First-principles data

According to HSE06-D3(BJ)//r2SCAN+rVV10, the reaction O-H* + BCl3 + NH3 → O-BCl2* + NH3·HCl (first ligand exchange) on OH-terminated α-cristobalite SiO2(101) with 4.9 OH nm⁻² as single silanols (simulation box cross-sectional area: 1.63 nm2) (remark: the saddle covers only a later part of the step) has a calculated band gap of the thin slab at the transition state (surface states included) of 5.92 eV. According to HSE06-D3(BJ)//r2SCAN+rVV10, the etch step (*Si)2(*SiH)SiH + H(g) → (*Si)(*SiH)SiH2 + *Si• (H• breaking the Si-Si back bond; biaxially strained by +2%) on H-Si(100) surface (2×1, 1 H on each dimer atom) (simulation box with 1.23 nm² in-plane area) (remark: its k-points omit Γ, so the gap may be too wide) has a calculated gap between the highest occupied and lowest unoccupied levels of the thin slab before reaction, including surface states of 2.08 eV, a position of the slab's highest filled level prior to reaction, with the vacuum level set to zero of -5.67 eV, an energy of the lowest unoccupied state of the initial slab, referenced to vacuum of -3.59 eV and a calculated thin-slab band gap including surface states with the products adsorbed of 1.31 eV.